Calculated properties

According to r²SCAN, Ru<sub>2</sub>NbSn (I4/mmm) has a V<sub>zz</sub>(Ru) of -0.27 ×10²¹ V/m², a Ru quadrupolar asymmetry parameter η<sub>Q</sub> of 0.00, an absolute value of the nuclear quadrupole coupling constant of ruthenium of 2.95 MHz, a highest ν<sub>NQR</sub>(Ru) of 0.886 MHz, a V<sub>zz</sub>(Nb) of -0.54 ×10²¹ V/m² and a Nb quadrupolar asymmetry parameter η<sub>Q</sub> of 0.00.

At the r²SCAN level, platinum copper boride (Pt2CuB2) (#139) shows a V<sub>zz</sub>(Cu) of 3.25 ×10²¹ V/m², a Cu quadrupolar asymmetry parameter η<sub>Q</sub> of 0.00, an absolute value of the nuclear quadrupole coupling constant of copper of 17.3 MHz, a highest ν<sub>NQR</sub>(Cu) of 8.63 MHz, a V<sub>zz</sub>(B) of -0.92 ×10²¹ V/m² and a B quadrupolar asymmetry parameter η<sub>Q</sub> of 0.00.